{"compound": "Cd2SeS", "space_group": "Pmn21", "system": "(100) surface, 6.4 Å film", "method": "revTPSS", "ionization energy [eV]": 5.77}
{"compound": "orthorhombic ZnGeN2", "space_group": "Pna21", "system": "(100) surface, 10.8 Å film", "method": "DFT-LDA", "ionization energy [eV]": 5.75}
{"compound": "Al3In2GaSe6", "system": "sheet", "method": "optB86b-vdW", "remark": "doubtful", "ionization energy [eV]": 5.87}
{"compound": "β-Ga2O3", "space_group": "C2/m", "system": "(100) surface, 17.9 Å film", "method": "DFT (PBEsol)", "ionization energy [eV]": 7.07}
{"compound": "Bi2Sb2S3Te3", "space_group": "Cm", "system": "ultrathin sheet, thickness 1 layer", "method": "DFT-LDA", "remark": "doubtful", "ionization energy [eV]": 6.12}
{"compound": "AgAlO2", "space_group": "Pna21", "system": "(010) surface, 6.9 Å film", "method": "LAK", "ionization energy [eV]": 6.08}
{"compound": "CdO", "system": "(110) film, about 14 Å thick", "method": "HSE06@PBE", "ionization energy [eV]": 6.81}
{"compound": "Ga3AlP2As2", "space_group": "Cm", "system": "(010) surface, 4.0 Å film", "method": "DFT (PBE)", "ionization energy [eV]": 5.51}